| compound | symmetry | case | functional | WF [eV] |
|---|---|---|---|---|
| FeCoNi<sub>2</sub>B<sub>2</sub> (iron cobalt nickel boride) | Fmm2, no. 42 | (110) surface plane, 5.4 Å slab | GGA-PBEsol | 4.7 |